First-principles data

| formula | space group | functional | result |
|---|---|---|---|
| NiSnTe | Pmn21 | DFT-r2SCAN | principal component of the electric field gradient at the nickel site 0.34 ×10²¹ V/m²; Ni quadrupolar asymmetry parameter η_Q 0.02; unsigned quadrupole coupling constant (QCC) of Ni 1.34 MHz; Ni NQR frequency ν_NQR (highest line) 0.671 MHz; principal component of the electric field gradient at the tin site 15.9 ×10²¹ V/m²; Sn quadrupolar asymmetry parameter η_Q 0.55 |
| Al4CuCa | Cmcm, no. 63 | DFT-r2SCAN | principal component of the electric field gradient at the calcium site 1.85 ×10²¹ V/m²; Ca quadrupolar asymmetry parameter η_Q 0.04; unsigned quadrupole coupling constant (QCC) of Ca 1.82 MHz; Ca NQR frequency ν_NQR (highest line) 0.391 MHz; principal component of the electric field gradient at the copper site 0.77 ×10²¹ V/m²; Cu quadrupolar asymmetry parameter η_Q 0.64 |
| SnInAu3 | Pmmn, no. 59 | DFT-r2SCAN | principal component of the electric field gradient at the indium site -8.24 ×10²¹ V/m²; In quadrupolar asymmetry parameter η_Q 0.04; unsigned quadrupole coupling constant (QCC) of In 154 MHz; In NQR frequency ν_NQR (highest line) 25.6 MHz; principal component of the electric field gradient at the tin site -9.24 ×10²¹ V/m²; Sn quadrupolar asymmetry parameter η_Q 0.43 |
| SnNi2BaSb | P4/nmm, no. 129 | DFT-r2SCAN | principal component of the electric field gradient at the barium site 2.79 ×10²¹ V/m²; Ba quadrupolar asymmetry parameter η_Q 0.00; unsigned quadrupole coupling constant (QCC) of Ba 15.9 MHz; Ba NQR frequency ν_NQR (highest line) 7.96 MHz; principal component of the electric field gradient at the tin site -14.4 ×10²¹ V/m²; Sn quadrupolar asymmetry parameter η_Q 0.00 |
| Zn4Ag2Pd | P2/m, no. 10 | DFT-r2SCAN | principal component of the electric field gradient at the palladium site -3.14 ×10²¹ V/m²; Pd quadrupolar asymmetry parameter η_Q 0.69; unsigned quadrupole coupling constant (QCC) of Pd 50.1 MHz; Pd NQR frequency ν_NQR (highest line) 14.0 MHz; principal component of the electric field gradient at the silver site 5.18 ×10²¹ V/m²; Ag quadrupolar asymmetry parameter η_Q 0.91 |
| PdTlCsBr4 | Pmmm, no. 47 | r2SCAN+rVV10 | principal component of the electric field gradient at the bromine site 35.2 ×10²¹ V/m²; Br quadrupolar asymmetry parameter η_Q 0.15; unsigned quadrupole coupling constant (QCC) of Br 263 MHz; Br NQR frequency ν_NQR (highest line) 132 MHz |
| YMnCoSi2 | I-4m2 | DFT-r2SCAN | principal component of the electric field gradient at the yttrium site -1.51 ×10²¹ V/m²; Y quadrupolar asymmetry parameter η_Q 0.00; principal component of the electric field gradient at the manganese site 0.48 ×10²¹ V/m²; Mn quadrupolar asymmetry parameter η_Q 0.00; unsigned quadrupole coupling constant (QCC) of Mn 3.83 MHz; Mn NQR frequency ν_NQR (highest line) 1.15 MHz |
| K3Au3Bi2 | R-3m | r2SCAN+rVV10 | principal component of the electric field gradient at the bismuth site 21.6 ×10²¹ V/m²; Bi quadrupolar asymmetry parameter η_Q 0.00; unsigned quadrupole coupling constant (QCC) of Bi 220 MHz; Bi NQR frequency ν_NQR (highest line) 36.7 MHz |
| InAuI4 | I-4, no. 82 | r2SCAN+rVV10 | principal component of the electric field gradient at the indium site 1.30 ×10²¹ V/m²; In quadrupolar asymmetry parameter η_Q 0.00; unsigned quadrupole coupling constant (QCC) of In 24.3 MHz; In NQR frequency ν_NQR (highest line) 4.05 MHz; principal component of the electric field gradient at the iodine site -48.7 ×10²¹ V/m²; I quadrupolar asymmetry parameter η_Q 0.96 |
| Co3PdGa4 | Pmmm | DFT-r2SCAN | principal component of the electric field gradient at the palladium site 1.17 ×10²¹ V/m²; Pd quadrupolar asymmetry parameter η_Q 0.06; unsigned quadrupole coupling constant (QCC) of Pd 18.7 MHz; Pd NQR frequency ν_NQR (highest line) 5.62 MHz |
| Rb2HgBe2Br6 | P-1 | r2SCAN+rVV10 | principal component of the electric field gradient at the rubidium site 2.17 ×10²¹ V/m²; Rb quadrupolar asymmetry parameter η_Q 0.31; unsigned quadrupole coupling constant (QCC) of Rb 7.01 MHz; Rb NQR frequency ν_NQR (highest line) 3.56 MHz; principal component of the electric field gradient at the beryllium site -0.29 ×10²¹ V/m²; Be quadrupolar asymmetry parameter η_Q 0.98 |
| PuBaN2 | P6_3/mmc, no. 194 | DFT-r2SCAN | principal component of the electric field gradient at the barium site -28.6 ×10²¹ V/m²; Ba quadrupolar asymmetry parameter η_Q 0.00; unsigned quadrupole coupling constant (QCC) of Ba 163 MHz; Ba NQR frequency ν_NQR (highest line) 81.7 MHz; principal component of the electric field gradient at the nitrogen site 1.34 ×10²¹ V/m²; N quadrupolar asymmetry parameter η_Q 0.00 |
| NbPdPt | Imm2 | DFT-r2SCAN | principal component of the electric field gradient at the niobium site 3.57 ×10²¹ V/m²; Nb quadrupolar asymmetry parameter η_Q 0.94; unsigned quadrupole coupling constant (QCC) of Nb 27.6 MHz; Nb NQR frequency ν_NQR (highest line) 4.26 MHz; principal component of the electric field gradient at the palladium site 4.02 ×10²¹ V/m²; Pd quadrupolar asymmetry parameter η_Q 0.39 |
| RhNbMnSe4 | Cm, no. 8 | DFT-r2SCAN | principal component of the electric field gradient at the niobium site 4.81 ×10²¹ V/m²; Nb quadrupolar asymmetry parameter η_Q 0.64; unsigned quadrupole coupling constant (QCC) of Nb 37.2 MHz; Nb NQR frequency ν_NQR (highest line) 6.00 MHz |
| ordered Ga0.4Al0.6 | R-3m, no. 166 | DFT-r2SCAN | principal component of the electric field gradient at the gallium site -2.83 ×10²¹ V/m²; Ga quadrupolar asymmetry parameter η_Q 0.00; unsigned quadrupole coupling constant (QCC) of Ga 11.7 MHz; Ga NQR frequency ν_NQR (highest line) 5.85 MHz |
| Y3NiSn5 | P-62m | DFT-r2SCAN | principal component of the electric field gradient at the yttrium site -1.78 ×10²¹ V/m²; Y quadrupolar asymmetry parameter η_Q 0.07; principal component of the electric field gradient at the nickel site -1.49 ×10²¹ V/m²; Ni quadrupolar asymmetry parameter η_Q 0.00; unsigned quadrupole coupling constant (QCC) of Ni 5.84 MHz; Ni NQR frequency ν_NQR (highest line) 2.92 MHz |
| Al3Zn4PdLa2 | P-4m2, no. 115 | DFT-r2SCAN | principal component of the electric field gradient at the lanthanum site -3.46 ×10²¹ V/m²; La quadrupolar asymmetry parameter η_Q 0.51; unsigned quadrupole coupling constant (QCC) of La 17.2 MHz; La NQR frequency ν_NQR (highest line) 3.60 MHz; principal component of the electric field gradient at the palladium site 9.74 ×10²¹ V/m²; Pd quadrupolar asymmetry parameter η_Q 0.00 |
| Rh3Ti2Hf3 | Immm, no. 71 | DFT-r2SCAN | principal component of the electric field gradient at the titanium site -2.16 ×10²¹ V/m²; Ti quadrupolar asymmetry parameter η_Q 0.16; unsigned quadrupole coupling constant (QCC) of Ti 12.9 MHz; Ti NQR frequency ν_NQR (highest line) 2.76 MHz |
| KW2O5(AsO4) | P212121 | DFT-r2SCAN | principal component of the electric field gradient at the potassium site -2.56 ×10²¹ V/m²; K quadrupolar asymmetry parameter η_Q 0.38; unsigned quadrupole coupling constant (QCC) of K 3.74 MHz; K NQR frequency ν_NQR (highest line) 1.91 MHz; principal component of the electric field gradient at the arsenic site 6.71 ×10²¹ V/m²; As quadrupolar asymmetry parameter η_Q 0.54 |
| Zr4SbN2S | P-6m2, no. 187 | DFT-r2SCAN | principal component of the electric field gradient at the antimony site -12.3 ×10²¹ V/m²; Sb quadrupolar asymmetry parameter η_Q 0.00; unsigned quadrupole coupling constant (QCC) of Sb 162 MHz; Sb NQR frequency ν_NQR (highest line) 48.5 MHz; principal component of the electric field gradient at the nitrogen site -0.09 ×10²¹ V/m²; N quadrupolar asymmetry parameter η_Q 0.00 |
| GaPt12Zr3 | P4/mmm, no. 123 | DFT-r2SCAN | principal component of the electric field gradient at the gallium site 0.02 ×10²¹ V/m² |
| Rh4CrTi5 | P4/mmm, no. 123 | DFT-r2SCAN | principal component of the electric field gradient at the chromium site 3.88 ×10²¹ V/m²; Cr quadrupolar asymmetry parameter η_Q 0.00; unsigned quadrupole coupling constant (QCC) of Cr 14.1 MHz; Cr NQR frequency ν_NQR (highest line) 7.04 MHz |
| K3EuSi3O10H2 | Pnma, no. 62 | DFT-r2SCAN | principal component of the electric field gradient at the hydrogen site 2.68 ×10²¹ V/m²; H quadrupolar asymmetry parameter η_Q 0.07; unsigned quadrupole coupling constant (QCC) of H 0.185 MHz; H NQR frequency ν_NQR (highest line) 0.142 MHz |
| Co5RuAl6 | Cmmm | DFT-r2SCAN | principal component of the electric field gradient at the ruthenium site -1.11 ×10²¹ V/m²; Ru quadrupolar asymmetry parameter η_Q 0.51; unsigned quadrupole coupling constant (QCC) of Ru 12.4 MHz; Ru NQR frequency ν_NQR (highest line) 3.55 MHz |